{"compound": "β-Si3N4", "system": "Au-for-Si substitution, charge -3, atom: Si with 4 N at 1.62 to 1.77 Å, 3.5 Å from the defect", "method": "HSE06 ΔSCF on r²SCAN geometries", "remark": "such values missed their lab check; the frozen core may make Si's shifts 10 to 20% too large", "core-level Si 2p binding-energy shift (relative to the perfect crystal) [eV]": -2.17}
{"compound": "Si-doped GaP (F-43m, 7.7×10²⁰ cm⁻³, 3.12% of Ga sites substituted)", "system": "neutral dopants in a periodic supercell, undoped r2SCAN lattice parameters, without SOC", "method": "DFT-r2SCAN", "remark": "not checked against measurements", "number of free electrons per dopant": 1}
{"compound": "hexagonal BN", "system": "defect pair of an Al-for-B substitution and a C-for-B substitution, at the measured lattice, charge 0, spin 1/2, about C1 symmetry, nucleus: C with 3 N at 1.37 to 1.43 Å, part of the defect and with the most spin", "method": "DD-PBE0 on HSE06 geometries", "isotropic ¹³C hyperfine coupling a [MHz]": 131, "axial ¹³C hyperfine coupling b (A∥ = a + 2b) [MHz]": 65.0, "net spin on the atom (in its Voronoi cell) [electrons]": 0.540}
{"compound": "ferroelectric orthorhombic HfO2", "system": "defect pair of a Mg-for-Hf substitution and a Ti-for-Hf substitution, global-minimum configuration found for each charge state", "method": "DFT-r2SCAN", "remark": "the pair may not be bound; the supercell may bias an open shell's anisotropy; not checked against measurements", "lowest principal value of the elastic dipole (positive if it expands the crystal) (charge -3, Fermi level at the valence band top) [eV]": -0.8, "middle principal value of the elastic dipole (positive if it expands the crystal) (charge -3, Fermi level at the valence band top) [eV]": 7.2, "highest principal value of the elastic dipole (positive if it expands the crystal) (charge -3, Fermi level at the valence band top) [eV]": 8.7}
{"compound": "In(acac)3 adsorbed on hydroxylated bixbyite In2O3(111), with 3.4 bridging OH per nm²", "system": "undissociated, 0.56 molecules/nm²", "method": "HSE06-D3//r²SCAN+rVV10", "remark": "not checked against measurements; partly dissociated, with a bond stretched by over 18%; a bond of the surface opens", "adsorption energy (negative if bound) [eV]": -2.68}
{"compound": "bare W(110)", "system": "C atom (bonded to H, 2 C and Ru; C-C 1.44 to 1.47 Å, C-Ru 2.24 Å) of intact adsorbed (benzene)(1,3-cyclohexadiene)ruthenium, coverage 0.88 per nm²", "method": "r²SCAN ΔSCF on r²SCAN+rVV10 geometries", "remark": "not checked against measurements; partly dissociated, with a bond stretched by over 18%", "core-level C 1s binding-energy shift (relative to C bonded to H, 2 C and Ru in gaseous Ru(C6H6)(chd), 1.42, 1.43 and 2.13 Å from its heavy neighbours, after adding the adsorbate-free surface's work function) [eV]": -0.44, "initial-state part of the C 1s shift (relative to C bonded to H, 2 C and Ru in gaseous Ru(C6H6)(chd), 1.42, 1.43 and 2.13 Å from its heavy neighbours, after adding the adsorbate-free surface's work function) [eV]": 1.88, "final-state (screening) part of the C 1s shift (relative to C bonded to H, 2 C and Ru in gaseous Ru(C6H6)(chd), 1.42, 1.43 and 2.13 Å from its heavy neighbours, after adding the adsorbate-free surface's work function) [eV]": -2.32}
{"compound": "Si-rich hydrogenated amorphous silicon nitride (a-SiN:H, 13 at.% H, Si52N56H16 supercell)", "system": "reaction Si-Si + HCl → Si-Cl + H-Si of one molecule with one Si-Si bond, at one 2.43 Å bond picked for a low transition state, with the attacked Si bonded to 1 H, 2 N and 1 Si, and the leaving Si to 3 N and 1 Si at angles of 91°, 98° and 145° to the bond, at the transition state", "method": "r²SCAN+rVV10", "remark": "the glass is a bond-switching model", "imaginary wavenumber with the rest of the glass held still [cm-1]": 828, "distance from the attacked Si to the leaving Si [Å]": 2.71, "distance from the attacked Si to the molecule's Cl [Å]": 2.88, "distance from the molecule's Cl to the transferred H [Å]": 1.74, "distance from the leaving Si to the transferred H [Å]": 1.87}
{"compound": "α-cristobalite SiO2(101) surface with 4.9 single silanol groups per nm²", "system": "C atom (in C13H17HfO; bonded to 3 H and C; one of 2 alike) of the adsorbed product of the step O-H* + Hf(MeCp)2Me(OMe) → O-Hf(MeCp)2(OMe)* + CH4, coverage 0.61 × 10¹⁴ cm⁻²", "method": "PBEsol ΔSCF on r²SCAN+rVV10 geometries", "remark": "not checked against measurements; the product may have lower forms", "core-level C 1s binding-energy shift (relative to C bonded to 3 H and C in gaseous Hf(MeCp)2Me(OMe)) [eV]": -0.29}
{"compound": "β-phase ZrF4(-111)", "system": "ligand transfer F* + Ga(NMe2)3 → NMe2* + GaF(NMe2)2, which hands NMe2 to a top Zr atom (originally bonded to 6 F), simulation cell with a 1.80 nm² cross-section parallel to the surface", "method": "RPBE//r²SCAN+rVV10", "remark": "r2SCAN+rVV10 missed its lab check on barriers; a higher saddle may lie on the way; a lower path may exist", "activation barrier (from the adsorbed state) [eV]": 0.97, "transition-state energy (relative to the separated reactants) [eV]": 1.12, "reverse barrier (from the adsorbed products) [eV]": 0.38}
{"compound": "bare (100)-oriented germanium surface with asymmetric dimers in a primitive (2×2) pattern", "system": "C atom (bonded to 3 H and Si; one of 3 alike) of intact adsorbed SiMe3(NMe2), coverage 0.78 × 10¹⁴ cm⁻²", "method": "PBEsol ΔSCF on r²SCAN+rVV10 geometries", "remark": "not checked against measurements", "core-level C 1s binding-energy shift (relative to C bonded to 3 H and Si in gaseous SiMe3(NMe2)) [eV]": -0.27}
{"compound": "wurtzite ZnO", "space_group": "P63mc, No. 186", "system": "Tc-for-Zn substitution, global-minimum configuration found for each charge state", "method": "DFT-HSE06", "remark": "the spin is unsure; not checked against measurements", "change in formation energy at a hydrostatic volume change of -1.5% (charge +2, Fermi level at the valence band top) [meV]": 144, "change in formation energy at a hydrostatic volume change of +1.5% (charge +2, Fermi level at the valence band top) [meV]": -146, "change in formation energy at -2% biaxial strain in the (001) plane (charge +2, Fermi level at the valence band top) [meV]": 343, "change in formation energy at +2% biaxial strain in the (001) plane (charge +2, Fermi level at the valence band top) [meV]": -356, "change in formation energy at -1% strain under uniaxial stress along [100] in the most favourable orientation (charge +2, Fermi level at the valence band top) [meV]": 78, "change in formation energy at +1% strain under uniaxial stress along [100] in the most favourable orientation (charge +2, Fermi level at the valence band top) [meV]": -21}
{"compound": "ordered Hf0.5Zr0.5O2", "space_group": "Pc, No. 7", "system": "defect pair of a Si-for-Hf substitution and a Hf vacancy defect, polar orthorhombic phase, Hf and Zr in alternate (001) planes, charge -4, C1 symmetry, local vibrational mode: the 3rd highest of 3, mainly a stretch of O-Si", "method": "DFT-r2SCAN", "remark": "its lab check passed, but had no case like this; may lie within the host's longitudinal optical band", "harmonic wavenumber [cm-1]": 828, "harmonic wavenumber (³⁰Si in place of ²⁸Si at the defect's Si) [cm-1]": 825, "harmonic wavenumber (¹⁸O in place of ¹⁶O at an O 1.66 Å from the defect's Si) [cm-1]": 804}
{"compound": "zincblende GaP", "space_group": "F-43m, No. 216", "system": "defect pair of a Si-for-Ga substitution and a Te-for-P substitution, charge 0, C3v symmetry, local vibrational mode: the 2nd highest of 3, mostly of atoms other than the defect's Si, 2-fold degenerate, in a phonon gap", "method": "RPBE at r²SCAN's lattice", "remark": "its lab check passed, but had no case like this", "harmonic wavenumber (64-site cell, one k-point) [cm-1]": 314}
{"compound": "single interstitial W atom in a-Ga2O3", "system": "q = +5, mean over supercells", "method": "DFT-r2SCAN", "remark": "a learned potential made the glass; charge or spin leaves the guest in some cells", "Bader charge of W (at the start of migration) [e]": 2.98, "net spin moment (at the start of migration) [μB]": 1, "distance from W to its nearest atom (at the start of migration) [Å]": 1.81, "strain energy of the glass (at the start of migration) [eV]": 13.02}
{"compound": "4H-SiC", "system": "defect pair of a Sc-for-Si substitution and a vanadium-for-Si substitution, 4H polytype, charge state 0, first Si site: 4 C neighbours at 1.88–1.89 Å, second Si site: 4 C neighbours at 1.89–1.90 Å", "method": "DFT-r2SCAN", "Bader charge of Si (one atom 3.8 Å from the defect's centre) [e]": 2.71, "Bader charge of Si (mean over 2 atoms 4.0 Å from the defect's centre) [e]": 2.73, "Bader charge of Si (one atom 4.2 Å from the defect's centre) [e]": 2.75, "Bader charge of Si (mean over 2 atoms 4.4 Å from the defect's centre) [e]": 2.74}
{"compound": "amorphous In-Ga oxide (In:Ga = 1:1)", "system": "Ga atom (bonded to 4 O; 3.98 Å from the defect) at an O vacancy (charge +2; the missing O was bonded to 1 In and 2 Ga; nearest metals Ga at 2.2 Å, Ga at 2.3 Å, In at 2.5 Å, Ga at 2.8 Å and Ga at 3.6 Å)", "method": "HSE06 on r²SCAN geometries", "remark": "such values missed their lab check; a learned potential made the glass", "quadrupole coupling C_Q of ⁷¹Ga [MHz]": 8.6}